Simulation summary

## Hf0.58Sr0.42O1.58 glass
r²SCAN+rVV10 results
remark: a learned potential made the glass
harmonic specific heat at 500 K: 0.355 J/g·K
harmonic specific heat at 600 K: 0.364 J/g·K

## amorphous Ge48Si16S36
r²SCAN+rVV10 results
remark: a learned potential made the glass
harmonic specific heat at 100 K: 0.255 J/g·K
harmonic specific heat at 150 K: 0.335 J/g·K
harmonic specific heat at 200 K: 0.384 J/g·K
harmonic specific heat at 250 K: 0.414 J/g·K
harmonic specific heat at 300 K: 0.434 J/g·K
harmonic specific heat at 400 K: 0.456 J/g·K

## Ag10Ge23Sb11Te56 glass
r²SCAN+rVV10 results
remark: a learned potential made the glass
harmonic specific heat at 100 K: 0.182 J/g·K
harmonic specific heat at 150 K: 0.202 J/g·K
harmonic specific heat at 200 K: 0.210 J/g·K
harmonic specific heat at 250 K: 0.214 J/g·K
harmonic specific heat at 300 K: 0.216 J/g·K
harmonic specific heat at 400 K: 0.219 J/g·K

## As24Ge44Se32 glass
r²SCAN+rVV10 results
remark: a learned potential made the glass
harmonic specific heat at 100 K: 0.222 J/g·K
harmonic specific heat at 150 K: 0.270 J/g·K
harmonic specific heat at 200 K: 0.294 J/g·K
harmonic specific heat at 250 K: 0.306 J/g·K
harmonic specific heat at 300 K: 0.314 J/g·K
harmonic specific heat at 400 K: 0.321 J/g·K

## Te0.75Sb0.25 glass
r²SCAN+rVV10 results
remark: a learned potential made the glass
harmonic specific heat at 100 K: 0.170 J/g·K
harmonic specific heat at 150 K: 0.184 J/g·K
harmonic specific heat at 200 K: 0.190 J/g·K
harmonic specific heat at 250 K: 0.192 J/g·K
harmonic specific heat at 300 K: 0.194 J/g·K
harmonic specific heat at 400 K: 0.196 J/g·K

## amorphous Sn57In43 oxide
r²SCAN+rVV10 results
remark: a learned potential made the glass
harmonic specific heat at 500 K: 0.429 J/g·K
harmonic specific heat at 600 K: 0.442 J/g·K

## amorphous Hf57Si35Sr8 oxide
r²SCAN+rVV10 results
remark: a learned potential made the glass
harmonic specific heat at 500 K: 0.417 J/g·K
harmonic specific heat at 600 K: 0.436 J/g·K

## amorphous Zr72Si21Al7 oxide
r²SCAN+rVV10 results
remark: a learned potential made the glass
harmonic specific heat at 100 K: 0.188 J/g·K
harmonic specific heat at 150 K: 0.299 J/g·K
harmonic specific heat at 200 K: 0.387 J/g·K
harmonic specific heat at 250 K: 0.454 J/g·K
harmonic specific heat at 300 K: 0.504 J/g·K
harmonic specific heat at 400 K: 0.571 J/g·K

## Pb0.46Ga0.4Te0.14O1.34 glass
r²SCAN+rVV10 results
remark: a learned potential made the glass
harmonic specific heat at 500 K: 0.328 J/g·K
harmonic specific heat at 600 K: 0.337 J/g·K

## Nb0.45Hf0.44Ta0.11O2.28 glass
r²SCAN+rVV10 results
remark: a learned potential made the glass
harmonic specific heat at 500 K: 0.408 J/g·K
harmonic specific heat at 600 K: 0.423 J/g·K

## amorphous Al69Si23Ca8 oxide
r²SCAN+rVV10 results
remark: a learned potential made the glass
harmonic specific heat at 500 K: 0.987 J/g·K
harmonic specific heat at 600 K: 1.04 J/g·K

## amorphous As28Ge23Se32S17
r²SCAN+rVV10 results
remark: a learned potential made the glass
harmonic specific heat at 100 K: 0.229 J/g·K
harmonic specific heat at 150 K: 0.284 J/g·K
harmonic specific heat at 200 K: 0.313 J/g·K
harmonic specific heat at 250 K: 0.329 J/g·K
harmonic specific heat at 300 K: 0.339 J/g·K
harmonic specific heat at 400 K: 0.350 J/g·K

## AlHfSiOxNy glass (Al:Hf:Si = 70:18:12, O:N = 50:50)
r²SCAN+rVV10 results
remark: a learned potential made the glass
harmonic specific heat at 500 K: 0.651 J/g·K
harmonic specific heat at 600 K: 0.685 J/g·K

## In0.54Sn0.46O1.73 glass
r²SCAN+rVV10 results
remark: a learned potential made the glass
harmonic specific heat at 100 K: 0.161 J/g·K
harmonic specific heat at 150 K: 0.235 J/g·K
harmonic specific heat at 200 K: 0.292 J/g·K
harmonic specific heat at 250 K: 0.335 J/g·K
harmonic specific heat at 300 K: 0.365 J/g·K
harmonic specific heat at 400 K: 0.404 J/g·K

## amorphous Si36B35Al29 oxide
r²SCAN+rVV10 results
remark: a learned potential made the glass
harmonic specific heat at 100 K: 0.285 J/g·K
harmonic specific heat at 150 K: 0.444 J/g·K
harmonic specific heat at 200 K: 0.581 J/g·K
harmonic specific heat at 250 K: 0.697 J/g·K
harmonic specific heat at 300 K: 0.796 J/g·K
harmonic specific heat at 400 K: 0.949 J/g·K

## Nb0.5Zr0.5O2.25 glass
r²SCAN+rVV10 results
remark: a learned potential made the glass
harmonic specific heat at 100 K: 0.186 J/g·K
harmonic specific heat at 150 K: 0.289 J/g·K
harmonic specific heat at 200 K: 0.369 J/g·K
harmonic specific heat at 250 K: 0.428 J/g·K
harmonic specific heat at 300 K: 0.472 J/g·K
harmonic specific heat at 400 K: 0.528 J/g·K

## amorphous Si56Zr23B21 oxynitride with 40% N
r²SCAN+rVV10 results
remark: a learned potential made the glass
harmonic specific heat at 100 K: 0.202 J/g·K
harmonic specific heat at 150 K: 0.329 J/g·K
harmonic specific heat at 200 K: 0.439 J/g·K
harmonic specific heat at 250 K: 0.532 J/g·K
harmonic specific heat at 300 K: 0.610 J/g·K
harmonic specific heat at 400 K: 0.726 J/g·K

## As30Ge11Te59 glass
r²SCAN+rVV10 results
remark: a learned potential made the glass
harmonic specific heat at 500 K: 0.233 J/g·K
harmonic specific heat at 600 K: 0.234 J/g·K

## Si0.58Zn0.27La0.15O1.655 glass
r²SCAN+rVV10 results
remark: a learned potential made the glass
harmonic specific heat at 500 K: 0.677 J/g·K
harmonic specific heat at 600 K: 0.712 J/g·K

## amorphous Mo52W25Ni14Co9
DFT (r2SCAN) results
remark: a learned potential made the glass; some cells are partly ordered
harmonic specific heat at 100 K: 0.146 J/g·K
harmonic specific heat at 150 K: 0.183 J/g·K
harmonic specific heat at 200 K: 0.200 J/g·K
harmonic specific heat at 250 K: 0.209 J/g·K
harmonic specific heat at 300 K: 0.214 J/g·K
harmonic specific heat at 400 K: 0.220 J/g·K

## As13Sb31Se56 glass
r²SCAN+rVV10 results
remark: a learned potential made the glass
harmonic specific heat at 500 K: 0.268 J/g·K
harmonic specific heat at 600 K: 0.269 J/g·K

## Nb0.55Hf0.45O2.275 glass
r²SCAN+rVV10 results
remark: a learned potential made the glass
harmonic specific heat at 500 K: 0.430 J/g·K
harmonic specific heat at 600 K: 0.445 J/g·K

## Zr0.53Al0.36Ta0.11O1.875 glass
r²SCAN+rVV10 results
remark: a learned potential made the glass
harmonic specific heat at 100 K: 0.170 J/g·K
harmonic specific heat at 150 K: 0.274 J/g·K
harmonic specific heat at 200 K: 0.360 J/g·K
harmonic specific heat at 250 K: 0.426 J/g·K
harmonic specific heat at 300 K: 0.476 J/g·K
harmonic specific heat at 400 K: 0.540 J/g·K

## glassy SiO2-MgO-GeO2 (molar ratio 66:20:14)
r²SCAN+rVV10 results
remark: a learned potential made the glass; the cells have voids
harmonic specific heat at 100 K: 0.262 J/g·K
harmonic specific heat at 150 K: 0.407 J/g·K
harmonic specific heat at 200 K: 0.527 J/g·K
harmonic specific heat at 250 K: 0.624 J/g·K
harmonic specific heat at 300 K: 0.704 J/g·K
harmonic specific heat at 400 K: 0.823 J/g·K

## Se0.75Ge0.25 glass
r²SCAN+rVV10 results
remark: a learned potential made the glass
harmonic specific heat at 500 K: 0.315 J/g·K
harmonic specific heat at 600 K: 0.317 J/g·K

## Ga11Ge40Se49 glass
r²SCAN+rVV10 results
remark: a learned potential made the glass
harmonic specific heat at 500 K: 0.325 J/g·K
harmonic specific heat at 600 K: 0.327 J/g·K

## amorphous Ge21Sb6Se73
r²SCAN+rVV10 results
remark: a learned potential made the glass
harmonic specific heat at 100 K: 0.214 J/g·K
harmonic specific heat at 150 K: 0.256 J/g·K
harmonic specific heat at 200 K: 0.277 J/g·K
harmonic specific heat at 250 K: 0.288 J/g·K
harmonic specific heat at 300 K: 0.294 J/g·K
harmonic specific heat at 400 K: 0.301 J/g·K

## Si0.5La0.33B0.17O1.75 glass
r²SCAN+rVV10 results
remark: a learned potential made the glass
harmonic specific heat at 100 K: 0.215 J/g·K
harmonic specific heat at 150 K: 0.310 J/g·K
harmonic specific heat at 200 K: 0.386 J/g·K
harmonic specific heat at 250 K: 0.447 J/g·K
harmonic specific heat at 300 K: 0.498 J/g·K
harmonic specific heat at 400 K: 0.573 J/g·K

## AlSiBMgOxNy glass (Al:Si:B:Mg = 44:26:18:12, O:N = 92:8)
r²SCAN+rVV10 results
remark: a learned potential made the glass
harmonic specific heat at 100 K: 0.258 J/g·K
harmonic specific heat at 150 K: 0.427 J/g·K
harmonic specific heat at 200 K: 0.573 J/g·K
harmonic specific heat at 250 K: 0.695 J/g·K
harmonic specific heat at 300 K: 0.795 J/g·K
harmonic specific heat at 400 K: 0.943 J/g·K

## Ge5Sb17Se58Te20 glass
r²SCAN+rVV10 results
remark: a learned potential made the glass
harmonic specific heat at 500 K: 0.257 J/g·K
harmonic specific heat at 600 K: 0.258 J/g·K

## amorphous Al68Mg23Si9 oxide
r²SCAN+rVV10 results
remark: a learned potential made the glass
harmonic specific heat at 100 K: 0.240 J/g·K
harmonic specific heat at 150 K: 0.418 J/g·K
harmonic specific heat at 200 K: 0.574 J/g·K
harmonic specific heat at 250 K: 0.701 J/g·K
harmonic specific heat at 300 K: 0.802 J/g·K
harmonic specific heat at 400 K: 0.940 J/g·K

## B0.43Al0.32Si0.25O1.625 glass
r²SCAN+rVV10 results
remark: a learned potential made the glass; the cells have voids
harmonic specific heat at 100 K: 0.291 J/g·K
harmonic specific heat at 150 K: 0.451 J/g·K
harmonic specific heat at 200 K: 0.591 J/g·K
harmonic specific heat at 250 K: 0.710 J/g·K
harmonic specific heat at 300 K: 0.811 J/g·K
harmonic specific heat at 400 K: 0.968 J/g·K